Calculated properties

Q: What does r2SCAN+rVV10 give for the reaction Si-O + HF → Si-F + H-O of one molecule with one Si-O bond in low-density amorphous SiO2 (product of attack on a representative 1.62 Å Si–O bond, attacked Si initially coordinated by 4 O, leaving O by 2 Si at 129° to that bond) (remark: the glass is a bond-switching model)?
A: The distance from the attacked Si to the leaving O is 3.00 Å, the distance from the attacked Si to the molecule's F is 1.59 Å, the distance from the molecule's F to the transferred H is 2.04 Å and the distance from the leaving O to the transferred H is 0.96 Å.

Q: What does harmonic transition-state theory on optB88-vdW//rev-vdW-DF2 give for the reaction Ru(Me-amd)(CO)* → Ru(Me-amd)* + CO* on Ru(0001) (Me-amd: N,N'-dimethylacetamidinate) (remark: the same calculation in rev-vdW-DF2 missed its lab check on barriers; close to its periodic image, so may depend on the cell's size)?
A: The log10 of the forward rate constant in s⁻¹ (200 °C) is 9.2, the log10 of the forward rate constant in s⁻¹ (300 °C) is 9.8, the log10 of the forward rate constant in s⁻¹ (400 °C) is 10.3 and the log10 of the backward rate constant in s⁻¹ (300 °C, per site at unit coverages) is 12.3.

Q: What does HSE06 + transition-state theory with a kT/h prefactor give for Al2O3/Al0.25Ga0.75N(0001) interface with a nearby nitrogen vacancy (1.5 Å into the Al0.25Ga0.75N from interface 1, the Ga face, (0001), of Al0.25Ga0.75N against Al2O3, total charge +1, reaction: the N vacancy + H2 → 2 H on its cations) (remark: one path at one site in one model; the H2 is bound to the site; not checked against measurements)?
A: The log10 of the zero-point-corrected reverse rate per second (at 125 °C) is -9.5 and the log10 of the zero-point-corrected reverse rate per second (at 400 °C) is -0.1.

Task: estimate the HISS result for (O2)_i in amorphous In–Ga–Zn–O (In:Ga:Zn = 1:1:2) (average over sites adjacent to voids) (remark: a learned potential made the glass; not checked against measurements, and a related check on crystals missed).
Answer: effective correlation energy U 0.06 eV

Q: What does r2SCAN-D4//ωB97X-D3(BJ) give for the gas-phase EI fragmentation SnHBr + e⁻ → [SnBr]⁺ + H + 2e⁻ (remark: not checked against measurements)?
A: The thermochemical threshold energy at 0 K is 9.60 eV.

Q: What does PBE0-D3(BJ)//ωB97X-D3(BJ) give for the gas-phase dissociative electron attachment e⁻ + ReO3Cl → ReO2Cl⁻ + O (remark: not checked against measurements)?
A: The thermochemical threshold energy at 0 K is 3.48 eV.

Task: estimate the HSE result for a vanadium dopant on a Mg site in rocksalt MgO (remark: this method missed its lab check).
Answer: highest stable charge 3 e and lowest stable charge 0.00 e

Q: What does r²SCAN give for Ti at the coincidence interface of Mo(110) with TiN(001) (substituting on the most compressed Mo site, one solute atom per 0.84 nm², matched at 12:10 surface cells, rotated by 26.2°, TiN strained by -1.9% and -4.1%) (remark: not checked against measurements; an idealized interface, with no sites tried inside the TiN)?
A: The segregation energy from a substitutional site in bulk Mo (negative if bound) is 0.39 eV.

Q: What does HSE give for an O vacancy near the interface of amorphous Al2O3 on amorphous InGa3Zn2O8 (4.0 Å into the amorphous InGa3Zn2O8 from interface 1, at a site bonded to 2 Ga + 1 In) (remark: one site in one model)?
A: The net spin moment (charge state 0) is 0.00 μB and the shortest distance across the vacancy, Ga-Ga (charge state 0) is 2.61 Å.

Task: estimate the ωB97M-V without VV10//ωB97X-D3(BJ) result for gaseous YCl2(NHMe) (name: dichloro(methylamido)yttrium) (remark: not checked against measurements).
Answer: mean static electronic polarizability 13.2 Å³

Q: What does DFT-LDA give for rutile TiO2 ((110) film strained 50% of the way to the lattice of IrO2, space group Cmm2, the ideal rutile cell's axes a ≤ b, single domain at 0 K and fixed strain) (remark: the same calculation in r2SCAN+rVV10 missed its lab check; the cell is polar, so this may be a frozen ferroelectric's response; undoped rutile TiO2 comes out much too soft)?
A: The permittivity between fields of ±1 MV/cm (normal to the film) is 183, the polarization induced by 1 MV/cm (normal to the film) is 16.14 μC/cm² and the energy density stored at 1 MV/cm (normal to the film) is 8.29 J/cm³.

Q: What does r2SCAN+rVV10 give for the band of the antisymmetric deformation of CH3 bonded to C (mixed with the umbrella of CH3 bonded to O; antisymmetric deformation of CH3 bonded to O; 5 modes per cell) at the reacting site after the step N-H* + Hf(MeCp)2Me(OMe) → N-Hf(MeCp)2(OMe)* + CH4 on β-Si3N4(0001) covered with NH2 (6.0 nm⁻²) and NH (6.0 nm⁻²) (cell area 1.5 nm²) (remark: not checked against measurements; the product may have lower forms)?
A: The infrared intensity (per cell, field normal to the surface) is 12 km/mol.

Task: estimate the rev-vdW-DF2 result for Ni in place of one Pd atom 3.9 Å below the Pd(100) surface (remark: this method missed its lab check on pure metals; magnetic, but relaxed without spin).
Answer: substitution energy (Ni taken from ferromagnetic solid Ni, Pd returned to solid Pd) 0.15 eV

Task: estimate the RPBE//rev-vdW-DF2 result for the surface reaction N(CH3)2(ads) + NH3(ads) → HN(CH3)2(ads) + NH2(ads) on W(110).
Answer: activation barrier from the separately adsorbed reactants 0.70 eV

Q: What does r2SCAN+rVV10 give for the band of the scissor of CH2 bonded to C and S (one mode per cell) at the reacting site after the step EtSH → SEt* + H* (EtSH dissociates at a bond to H) on clean Co(0001) (cell area 0.8 nm²) (remark: not checked against measurements; the product may have lower forms)?
A: The infrared intensity (per cell, field normal to the surface) is 0.0 km/mol.

Task: estimate the GGA-PBEsol result for the band of the antisymmetric C-H stretch of CH2 bonded to C and S (mixed with the antisymmetric C-H stretch of CH3 bonded to C; one mode per cell) at the reacting site after the step EtSH → SEt* + H* (EtSH dissociates at a bond to H) on clean Mo(110) (cell area 1.1 nm²) (remark: such values missed their lab check in r2SCAN+rVV10; the product may have lower forms).
Answer: harmonic wavenumber 3046 cm-1

Task: estimate the ωB97M-V//ωB97X-D3(BJ) result for the dissociation of gaseous Al(O2CH)3 into Al(O2CH)2 and O2CH (remark: not checked against measurements).
Answer: bond dissociation energy at 0 K 6.18 eV

Q: What does HSE06 ΔSCF give for an O atom (bonded to 2 Al at 1.75 to 1.91 Å and 1 In at 2.21 Å; 2.5 Å from the defect's centre; 0.9 Å into the amorphous Al2O3 from the interface) at an O vacancy (charge 0; 0.1 Å into the amorphous In3GaZn2O8 from the interface) in a stack of amorphous In3GaZn2O8 with an amorphous Al2O3 overlayer (remark: atoms' shifts narrowly missed their lab check; one small model of the interface; not converged with the cell's size; includes this model's interface dipole)?
A: The core-level O 1s binding-energy shift (relative to the mean line inside the amorphous In3GaZn2O8 without the defect) is 0.41 eV.

Task: estimate the ωB97X-D3(BJ) result for the gas-phase reaction CH3C(O)OH + Si(O)(OSiH3)3 → CH2C(O)OH + Si(OH)(OSiH3)3 (second reactant: a molecular model of a non-bridging oxygen, which is an Si-O radical; surface modeled: silica).
Answer: O-H distance (new bond in the second product) 0.96 Å, O-H Mayer bond order (new bond in the second product) 0.93 and Hirshfeld charge on the O at the reaction site in the second product -0.31 e

Task: estimate the HISS result for an O vacancy with added N near the interface of amorphous HfO2 on amorphous InGaZn4O7 (2.7 Å into the amorphous InGaZn4O7 from interface 1) (remark: one site in one model; a metastable level in HSE06; the same calculation in HSE06 missed its lab check).
Answer: transition level above valence band of amorphous InGaZn4O7 (+1/0) 1.81 eV

Q: What does harmonic transition-state theory on rev-vdW-DF2 give for the reaction CCHOH* → CCHO* + H* on Ir(111) (remark: this method missed its lab check on barriers)?
A: The log10 of the forward rate constant in s⁻¹ (200 °C) is 8.8, the log10 of the forward rate constant in s⁻¹ (300 °C) is 9.6, the log10 of the forward rate constant in s⁻¹ (400 °C) is 10.1 and the log10 of the backward rate constant in s⁻¹ (300 °C, per site at unit coverages) is 9.8.

Task: estimate the B3LYP-D4/C-PCM result for the second transition state in the aqueous oxidation of the Ge-Si bond of Ge(SiH3)(OH)2-SiH3 (a cluster model of SiGe) by H2O2 with HCl (3 further explicit waters, etchant at 1 mol/L, its parts already together, multistep oxidation; at this point: Ge-O forms, O-O breaks and 2 H transfers).
Answer: Ge-Si distance (bond to the leaving group) 3.147 Å, magnitude of the imaginary frequency 442 cm-1, Ge-O distance (forming bond) 2.352 Å and angle between the forming bond and the bond to the leaving group 32 degrees

Task: estimate the PBE0-D3(BJ)//ωB97X-D3(BJ) result for gaseous GeHMeCl (name: chlorohydrido(methyl)germanium) (remark: not checked against measurements).
Answer: vertical ionization energy 8.43 eV, adiabatic ionization energy 7.42 eV, vertical electron affinity 1.22 eV, adiabatic electron affinity 2.03 eV and anion vertical detachment energy 2.62 eV

Q: What does ωB97M-V//ωB97X-D3(BJ) give for gaseous Ir(allyl) (name: (allyl)iridium)?
A: The Ir 5d share of the orbital emptied by vertical ionization is 82 %, the Ir 6s share of the orbital emptied by vertical ionization is 13 % and the root-mean-square radius of the orbital emptied by vertical ionization is 1.3 Å.

Task: estimate the r2SCAN + a Boltzmann size-effect model result for LiCu2Si (Fm-3m) ((001) top surface, current along [110], single crystal with fully diffuse surfaces) (remark: not checked against measurements; its bulk resistivity comes from a calculation that missed its lab check).
Answer: thin-film resistivity at 295 K (5 nm thick) 13.6 μΩ cm, thin-film resistivity at 295 K (10 nm thick) 10.0 μΩ cm and thin-film resistivity at 295 K (20 nm thick) 7.80 μΩ cm

Task: estimate the ωB97X-D3(BJ) result for gaseous SnH2(NMe3)⁺ (doublet, cation of: dihydrido(trimethylamine)tin).
Answer: Sn-H distance (center to ligand) 1.709 Å, Sn-N distance 2.212 Å, H-Sn-H angle 117 degrees and H-Sn-N angle 99 degrees

Task: estimate the HSE06 + Boltzmann transport with a constant relaxation time result for B2 InY (Pm-3m) (relaxed using the r2SCAN functional) (remark: the same calculation in r2SCAN missed its lab check on Hall coefficients for a constant mean free path).
Answer: ordinary weak-field Hall coefficient at 295 K (negative if electron-like) -9.66 ×10⁻¹⁰ m³/C

Q: What does r2SCAN-D4/SMD//B3LYP-D4 give for the rupture of the Si–N linkage upon OH⁻ attack on Si(NH2)(OH)2–N(SiH3)2 (a molecular model of silicon nitride) in aqueous media (microsolvated by 3 extra waters, 1 mol/L etchant, associative route) (remark: this method missed its lab check; in ωB97M-V/SMD it lies below a neighboring minimum, so is no barrier from that side)?
A: The Gibbs energy of the third transition state relative to the separated reactants (H transfer, 25 °C) is 7.8 kJ/mol.

Q: What does LAK on r2SCAN geometries give for an O atom (neighbours Ga at 1.82 Å (which has 4 O), In at 2.10 Å (4 O), In at 2.12 Å (5 O); 3.36 Å from the defect) at an O vacancy holding one H (charge 0; as H on metal; the missing O was bonded to 1 In and 2 Zn; nearest metals Zn at 1.8 Å, In at 1.9 Å, Zn at 2.1 Å, Zn at 2.5 Å and Zn at 3.2 Å) in amorphous InGaZnO4 of low density (5.24 g/cm³) (remark: a learned potential made the glass; this form is never the stable one in HSE06)?
A: The net s spin on the atom (in its PAW sphere) is 0.006 electrons and the net p spin on the atom (in its PAW sphere) is 0.057 electrons.

Task: estimate the transition-state theory with Eckart tunneling on ωB97M-V//ωB97X-D3(BJ) result for the homogeneous gas-phase silylation step WF6 + SiH4 → W(SiH3)F5 + HF (remark: not checked against measurements).
Answer: log10 of the rate constant in cm³ molecule⁻¹ s⁻¹ (100 °C, high-pressure limit) -43.6, log10 of the rate constant in cm³ molecule⁻¹ s⁻¹ (200 °C, high-pressure limit) -37.0, log10 of the rate constant in cm³ molecule⁻¹ s⁻¹ (300 °C, high-pressure limit) -32.7 and log10 of the rate constant in cm³ molecule⁻¹ s⁻¹ (400 °C, high-pressure limit) -29.6

Task: estimate the rev-vdW-DF2//r2SCAN+rVV10 result for the etch step (*Si)2SiF2 → the surface without it + SiF2(g) (SiF2 leaving; once the site has reacted with 1 HF) on Si(100)-(2×1):H with one H on each dimer atom (1.18 nm² surface cell) (remark: r2SCAN+rVV10 missed its lab check on desorption).
Answer: reaction energy (to the separated products) 2.97 eV

Q: What does PBE0-D3(BJ)/SMD//B3LYP-D4 give for Si-Si scission by H2O(l) (Si model cluster: Si(SiH3)2F-SiH3) (+3 explicit H2O, pure H2O, associative) (remark: this method missed its lab check)?
A: The Gibbs energy barrier at 25 °C (largest rise from the reactants or any minimum reached first) is 100.8 kJ/mol and the log10 of the Eyring rate per bond in s⁻¹ (25 °C, in pure water) is -4.9.